* tetragonal NaPt4B4 in I4/m, no. 87: GGA-PBE E_form -0.20 eV atom⁻¹
* tetragonal V2Fe4BeSi in P4/mmm, no. 123: GGA-PBE net magnetization 0.00 μ_B/atom